Relaxed structures from a DFT study of InMe3 adsorbed on α-quartz SiO2(10-10) with 7.6 vicinal silanols per nm²

They can include metastable forms and reference structures, such as a clean host or a free molecule. Learned potentials proposed many of the starting structures, and made any amorphous part.

A slab (C3H29InO70Si30), relaxed in r2SCAN+rVV10 with the first 50 atoms held:
133
Lattice="11.1211 0 0 0.9374 11.7659 0 0 0 30" pbc="T T F"
O 2.27 1.44 5
O 9.13 3.794 5
O 4.869 6.147 5
O 11.729 8.5 5
O 7.468 10.853 5
H 1.326 1.627 5.058
H 8.186 3.98 5.058
H 3.925 6.333 5.058
H 10.785 8.686 5.058
H 6.524 11.04 5.058
H 9.507 0.821 5.15
H 5.245 3.174 5.15
H 0.985 5.527 5.15
H 7.845 7.88 5.15
H 3.584 10.234 5.15
O 10.154 1.363 5.607
O 5.894 3.716 5.607
O 1.633 6.069 5.607
O 8.493 8.422 5.607
O 4.232 10.776 5.607
Si 2.844 0.477 6.166
Si 9.704 2.83 6.166
Si 5.443 5.183 6.166
Si 1.182 7.536 6.166
Si 8.042 9.889 6.166
O 4.239 1.069 6.729
O 11.099 3.422 6.729
O 6.838 5.776 6.729
O 2.577 8.129 6.729
O 9.437 10.482 6.729
O 1.736 0.404 7.335
O 8.596 2.757 7.335
O 4.335 5.111 7.335
O 11.195 7.464 7.335
O 6.935 9.817 7.335
O 6.589 1.14 7.897
O 2.328 3.493 7.897
O 9.188 5.846 7.897
O 4.928 8.199 7.897
O 11.788 10.553 7.897
Si 5.005 1.33 8.123
Si 0.744 3.684 8.123
Si 7.604 6.037 8.123
Si 3.343 8.39 8.123
Si 10.203 10.743 8.123
Si 8.002 1.723 8.425
Si 3.741 4.076 8.425
Si 10.601 6.429 8.425
Si 6.34 8.782 8.425
Si 2.079 11.135 8.425
O 3.084 9.896 8.65
O 9.005 0.482 8.654
O 4.742 2.835 8.652
O 0.483 5.189 8.652
O 7.344 7.542 8.653
O 4.464 0.285 9.233
O 11.318 2.632 9.212
O 7.032 4.984 9.207
O 2.797 7.347 9.23
O 9.629 9.688 9.199
O 0.955 0.157 9.819
O 7.795 2.504 9.817
O 3.539 4.865 9.818
O 10.396 7.212 9.817
O 6.139 9.563 9.82
Si 0.645 1.637 10.395
Si 7.454 3.976 10.391
Si 3.221 6.335 10.416
Si 10.071 8.69 10.382
Si 5.836 11.037 10.409
O 1.987 2.204 11.104
O 8.779 4.56 11.105
O 4.566 6.899 11.127
O 11.407 9.283 11.07
O 7.183 11.588 11.119
O 10.531 1.546 11.423
O 6.212 3.842 11.412
O 8.849 8.589 11.426
O 4.602 10.925 11.447
O 1.99 6.228 11.451
O 11.153 4.618 12.264
O 6.908 7.04 12.319
O 2.628 9.306 12.262
O 9.538 11.74 12.308
O 4.293 2.297 12.406
Si 1.054 9.603 12.449
Si 7.013 0.192 12.488
Si 2.706 2.557 12.508
Si 9.579 4.882 12.468
Si 5.322 7.252 12.507
Si 4.051 9.988 12.642
Si 10.049 0.615 12.654
Si 5.751 2.952 12.687
Si 1.452 5.309 12.677
Si 8.366 7.661 12.663
O 0.901 11.158 12.844
O 6.781 1.727 12.909
O 2.486 4.091 12.918
O 9.385 6.431 12.87
O 5.081 8.788 12.947
O 2.13 1.572 13.689
O 9.046 3.915 13.677
O 4.785 6.26 13.688
O 11.606 8.668 13.663
O 7.397 10.972 13.668
H 2.652 0.054 13.88
O 10.153 1.465 14.024
H 1.215 1.672 13.999
H 9.737 2.352 14.022
O 5.893 3.837 14.028
H 8.126 4 13.973
H 5.46 4.718 14.021
O 1.383 6.143 14.044
H 1.029 7.052 14.005
O 8.47 8.526 14.023
H 10.686 8.773 13.952
H 8.054 9.413 13.996
O 3.939 10.895 13.985
H 4.281 6.654 14.417
H 7.013 11.345 14.473
H 3.197 8.059 15.225
H 5.133 0.434 15.909
H 4.878 7.873 15.852
H 1.485 11.433 15.965
C 3.879 8.261 16.058
In 4.009 10.429 16.315
H 6.789 10.594 16.299
C 5.999 11.308 16.545
H 1.542 0.918 16.733
C 2.243 11.619 16.729
H 3.48 7.755 16.937
H 6.186 11.651 17.564
H 1.808 11.366 17.696

A slab (C3H29InO70Si30), relaxed in r2SCAN+rVV10 with the first 50 atoms held:
133
Lattice="11.1211 0 0 0.9374 11.7659 0 0 0 30" pbc="T T F"
O 2.27 1.44 5
O 9.13 3.794 5
O 4.869 6.147 5
O 11.729 8.5 5
O 7.468 10.853 5
H 1.326 1.627 5.058
H 8.186 3.98 5.058
H 3.925 6.333 5.058
H 10.785 8.686 5.058
H 6.524 11.04 5.058
H 9.507 0.821 5.15
H 5.245 3.174 5.15
H 0.985 5.527 5.15
H 7.845 7.88 5.15
H 3.584 10.234 5.15
O 10.154 1.363 5.607
O 5.894 3.716 5.607
O 1.633 6.069 5.607
O 8.493 8.422 5.607
O 4.232 10.776 5.607
Si 2.844 0.477 6.166
Si 9.704 2.83 6.166
Si 5.443 5.183 6.166
Si 1.182 7.536 6.166
Si 8.042 9.889 6.166
O 4.239 1.069 6.729
O 11.099 3.422 6.729
O 6.838 5.776 6.729
O 2.577 8.129 6.729
O 9.437 10.482 6.729
O 1.736 0.404 7.335
O 8.596 2.757 7.335
O 4.335 5.111 7.335
O 11.195 7.464 7.335
O 6.935 9.817 7.335
O 6.589 1.14 7.897
O 2.328 3.493 7.897
O 9.188 5.846 7.897
O 4.928 8.199 7.897
O 11.788 10.553 7.897
Si 5.005 1.33 8.123
Si 0.744 3.684 8.123
Si 7.604 6.037 8.123
Si 3.343 8.39 8.123
Si 10.203 10.743 8.123
Si 8.002 1.723 8.425
Si 3.741 4.076 8.425
Si 10.601 6.429 8.425
Si 6.34 8.782 8.425
Si 2.079 11.135 8.425
O 9.006 0.484 8.65
O 4.744 2.835 8.653
O 0.482 5.188 8.652
O 7.343 7.542 8.652
O 3.083 9.895 8.653
O 4.429 0.275 9.199
O 11.325 2.639 9.233
O 7.056 4.985 9.212
O 2.771 7.337 9.207
O 9.658 9.699 9.23
O 0.941 0.151 9.82
O 7.815 2.51 9.819
O 3.534 4.856 9.817
O 10.399 7.218 9.818
O 6.135 9.566 9.817
Si 0.637 1.625 10.409
Si 7.505 3.99 10.395
Si 3.193 6.329 10.391
Si 10.081 8.688 10.416
Si 5.809 11.043 10.382
O 1.984 2.175 11.12
O 8.846 4.558 11.105
O 4.518 6.913 11.105
O 11.426 9.253 11.126
O 7.145 11.637 11.07
O 10.524 1.512 11.447
O 6.269 3.899 11.422
O 1.951 6.195 11.412
O 4.587 10.942 11.425
O 8.85 8.581 11.451
O 4.339 2.327 12.309
O 6.891 6.971 12.264
O 2.647 9.392 12.32
O 9.488 11.659 12.261
Si 6.976 0.19 12.449
O 11.152 4.651 12.406
Si 2.751 2.545 12.489
Si 9.565 4.91 12.508
Si 5.318 7.235 12.468
Si 1.06 9.605 12.507
Si 9.973 0.575 12.641
Si 5.788 2.969 12.654
Si 1.49 5.306 12.687
Si 8.312 7.662 12.677
Si 4.104 10.014 12.663
O 6.823 1.745 12.844
O 2.519 4.081 12.909
O 9.345 6.444 12.918
O 5.124 8.784 12.869
O 11.94 11.141 12.947
O 2.199 1.559 13.669
O 8.99 3.925 13.69
O 4.784 6.268 13.677
O 11.644 8.612 13.687
O 7.345 11.022 13.662
H 9.512 2.407 13.88
H 2.855 0 13.996
O 9.86 1.481 13.985
O 5.893 3.819 14.023
H 8.075 4.025 14
H 5.476 4.706 14.022
O 1.632 6.191 14.028
H 3.865 6.353 13.973
H 1.198 7.071 14.021
O 8.242 8.496 14.044
H 7.888 9.405 14.004
O 4.209 10.879 14.023
H 6.425 11.126 13.952
H 11.133 9.005 14.413
H 1.81 1.931 14.473
H 10.042 10.408 15.209
H 7.395 2.019 15.95
H 0.862 2.772 15.922
H 11.714 10.213 15.859
C 10.714 10.607 16.051
In 9.913 1.008 16.313
H 1.571 1.158 16.296
C 0.786 1.875 16.55
C 8.148 2.199 16.721
H 8.386 3.263 16.734
H 10.301 10.101 16.924
H 0.977 2.207 17.572
H 7.704 1.939 17.683

A slab (C3H29InO70Si30), relaxed in r2SCAN+rVV10 with the first 50 atoms held:
133
Lattice="11.1211 0 0 0.9374 11.7659 0 0 0 30" pbc="T T F"
O 2.27 1.44 5
O 9.13 3.794 5
O 4.869 6.147 5
O 11.729 8.5 5
O 7.468 10.853 5
H 1.326 1.627 5.058
H 8.186 3.98 5.058
H 3.925 6.333 5.058
H 10.785 8.686 5.058
H 6.524 11.04 5.058
H 9.507 0.821 5.15
H 5.245 3.174 5.15
H 0.985 5.527 5.15
H 7.845 7.88 5.15
H 3.584 10.234 5.15
O 10.154 1.363 5.607
O 5.894 3.716 5.607
O 1.633 6.069 5.607
O 8.493 8.422 5.607
O 4.232 10.776 5.607
Si 2.844 0.477 6.166
Si 9.704 2.83 6.166
Si 5.443 5.183 6.166
Si 1.182 7.536 6.166
Si 8.042 9.889 6.166
O 4.239 1.069 6.729
O 11.099 3.422 6.729
O 6.838 5.776 6.729
O 2.577 8.129 6.729
O 9.437 10.482 6.729
O 1.736 0.404 7.335
O 8.596 2.757 7.335
O 4.335 5.111 7.335
O 11.195 7.464 7.335
O 6.935 9.817 7.335
O 6.589 1.14 7.897
O 2.328 3.493 7.897
O 9.188 5.846 7.897
O 4.928 8.199 7.897
O 11.788 10.553 7.897
Si 5.005 1.33 8.123
Si 0.744 3.684 8.123
Si 7.604 6.037 8.123
Si 3.343 8.39 8.123
Si 10.203 10.743 8.123
Si 8.002 1.723 8.425
Si 3.741 4.076 8.425
Si 10.601 6.429 8.425
Si 6.34 8.782 8.425
Si 2.079 11.135 8.425
O 4.745 2.837 8.649
O 9.005 0.482 8.653
O 0.484 5.189 8.654
O 7.342 7.541 8.652
O 3.082 9.895 8.652
O 4.459 0.287 9.23
O 11.289 2.629 9.199
O 7.063 4.992 9.233
O 2.796 7.338 9.212
O 9.631 9.69 9.207
O 0.937 0.153 9.817
O 7.801 2.504 9.82
O 3.554 4.863 9.819
O 10.394 7.209 9.817
O 6.138 9.571 9.818
Si 0.611 1.631 10.382
Si 7.497 3.978 10.409
Si 3.244 6.343 10.395
Si 10.053 8.682 10.391
Si 5.82 11.042 10.416
O 1.947 2.224 11.07
O 8.844 4.528 11.12
O 4.585 6.911 11.105
O 11.378 9.266 11.106
O 7.165 11.606 11.127
O 10.51 1.53 11.425
O 6.263 3.865 11.447
O 2.008 6.252 11.422
O 8.81 8.548 11.412
O 4.589 10.934 11.451
O 4.289 2.246 12.261
O 11.199 4.68 12.309
O 2.63 9.324 12.264
O 9.507 11.746 12.32
Si 2.715 2.543 12.449
O 6.891 7.004 12.407
Si 6.983 0.192 12.507
Si 9.612 4.899 12.489
Si 5.304 7.263 12.509
Si 1.057 9.588 12.468
Si 5.712 2.928 12.641
Si 10.027 0.601 12.662
Si 1.527 5.322 12.654
Si 8.35 7.659 12.687
Si 4.051 10.015 12.677
O 2.563 4.098 12.844
O 6.741 1.728 12.947
O 9.38 6.434 12.909
O 5.084 8.797 12.919
O 11.985 11.138 12.869
O 2.146 1.609 13.663
O 9.059 3.912 13.67
O 4.729 6.279 13.69
O 11.645 8.622 13.677
O 7.383 10.966 13.687
H 5.25 4.76 13.88
O 10.132 1.466 14.023
H 1.227 1.713 13.952
H 9.716 2.353 13.996
O 5.597 3.834 13.985
O 1.632 6.172 14.023
H 3.813 6.378 13.999
H 1.216 7.059 14.022
O 8.492 8.544 14.028
H 10.725 8.707 13.973
H 8.059 9.425 14.02
O 3.98 10.849 14.044
H 3.627 11.758 14.004
H 6.878 11.36 14.416
H 8.67 4.286 14.473
H 4.85 0.992 15.214
H 6.527 0.807 15.854
H 7.712 5.133 15.914
H 3.126 4.354 15.951
C 5.526 1.194 16.052
In 5.651 3.362 16.314
H 8.429 3.525 16.299
C 7.64 4.24 16.548
C 3.877 4.54 16.721
H 4.106 5.607 16.733
H 5.121 0.686 16.928
H 7.829 4.58 17.568
H 3.436 4.279 17.684

A slab (C3H29InO70Si30), relaxed in r2SCAN+rVV10 with the first 50 atoms held:
133
Lattice="11.1211 0 0 0.9374 11.7659 0 0 0 30" pbc="T T F"
O 2.27 1.44 5
O 9.13 3.794 5
O 4.869 6.147 5
O 11.729 8.5 5
O 7.468 10.853 5
H 1.326 1.627 5.058
H 8.186 3.98 5.058
H 3.925 6.333 5.058
H 10.785 8.686 5.058
H 6.524 11.04 5.058
H 9.507 0.821 5.15
H 5.245 3.174 5.15
H 0.985 5.527 5.15
H 7.845 7.88 5.15
H 3.584 10.234 5.15
O 10.154 1.363 5.607
O 5.894 3.716 5.607
O 1.633 6.069 5.607
O 8.493 8.422 5.607
O 4.232 10.776 5.607
Si 2.844 0.477 6.166
Si 9.704 2.83 6.166
Si 5.443 5.183 6.166
Si 1.182 7.536 6.166
Si 8.042 9.889 6.166
O 4.239 1.069 6.729
O 11.099 3.422 6.729
O 6.838 5.776 6.729
O 2.577 8.129 6.729
O 9.437 10.482 6.729
O 1.736 0.404 7.335
O 8.596 2.757 7.335
O 4.335 5.111 7.335
O 11.195 7.464 7.335
O 6.935 9.817 7.335
O 6.589 1.14 7.897
O 2.328 3.493 7.897
O 9.188 5.846 7.897
O 4.928 8.199 7.897
O 11.788 10.553 7.897
Si 5.005 1.33 8.123
Si 0.744 3.684 8.123
Si 7.604 6.037 8.123
Si 3.343 8.39 8.123
Si 10.203 10.743 8.123
Si 8.002 1.723 8.425
Si 3.741 4.076 8.425
Si 10.601 6.429 8.425
Si 6.34 8.782 8.425
Si 2.079 11.135 8.425
O 9.008 0.484 8.652
O 4.743 2.836 8.65
O 0.481 5.188 8.652
O 7.343 7.542 8.653
O 3.083 9.896 8.65
O 4.468 0.29 9.241
O 0.22 2.641 9.233
O 7.042 4.989 9.216
O 2.793 7.341 9.215
O 9.61 9.689 9.193
O 0.956 0.155 9.819
O 7.801 2.507 9.816
O 3.532 4.861 9.818
O 10.385 7.213 9.814
O 6.129 9.564 9.819
Si 0.628 1.623 10.409
Si 7.446 3.972 10.399
Si 3.187 6.33 10.405
Si 10.02 8.682 10.382
Si 5.823 11.034 10.421
O 11.33 9.292 11.1
O 7.174 11.577 11.136
O 1.947 2.154 11.193
O 8.756 4.544 11.156
O 4.496 6.881 11.179
O 10.48 1.526 11.393
O 6.174 3.831 11.385
O 1.897 6.22 11.367
O 8.768 8.546 11.389
O 4.592 10.927 11.459
O 2.597 9.299 12.196
O 9.521 11.723 12.35
O 11.12 4.64 12.373
O 6.849 7.014 12.4
Si 1.037 9.608 12.443
Si 6.994 0.19 12.509
O 4.278 2.314 12.485
Si 9.534 4.893 12.526
Si 2.695 2.589 12.552
Si 1.438 5.344 12.648
Si 5.261 7.243 12.555
Si 10.033 0.611 12.651
Si 5.754 2.966 12.688
Si 8.31 7.668 12.674
Si 4.004 9.993 12.65
O 0.902 11.168 12.836
O 6.788 1.743 12.884
O 2.508 4.152 12.857
O 9.343 6.448 12.895
O 5.032 8.786 12.946
O 9.003 3.931 13.737
O 11.613 8.676 13.672
O 7.377 11.011 13.715
O 2.1 1.719 13.827
O 4.755 6.261 13.762
O 10.186 1.495 13.998
H 1.135 1.726 13.982
H 9.737 2.367 14.014
O 5.958 3.868 14.013
H 8.069 3.986 14.002
H 5.507 4.74 14.037
O 1.545 6.231 13.988
H 1.135 7.122 13.982
O 8.457 8.567 14.005
H 10.689 8.762 13.957
H 8.021 9.446 14.009
O 3.843 10.823 14.013
H 3.503 11.732 13.975
H 3.838 6.311 14.072
H 6.895 11.432 14.45
H 5.417 1.371 15.179
H 5.493 11.608 15.643
H 2.422 4.636 15.765
C 4.839 0.851 15.945
H 4.167 4.464 16.073
In 2.998 1.988 16.298
H 2.09 11.726 16.303
C 3.172 4.147 16.387
H 0.31 1.474 16.685
H 5.448 0.805 16.849
C 1.215 0.894 16.865
H 3.016 4.48 17.415
H 1.252 0.644 17.927

The free adsorbate (C3H9In), relaxed in r2SCAN+rVV10:
13
C3H9In
In 0.024 -0.002 -0.004
C -0.183 -2.128 -0.383
H -0.696 -2.608 0.452
H 0.782 -2.612 -0.526
H -0.793 -2.289 -1.275
C -1.767 1.184 0.303
H -2.287 0.843 1.199
H -2.45 1.057 -0.539
H -1.54 2.243 0.414
C 1.974 0.942 0.075
H 2.137 1.371 1.066
H 2.777 0.238 -0.137
H 2.021 1.76 -0.646
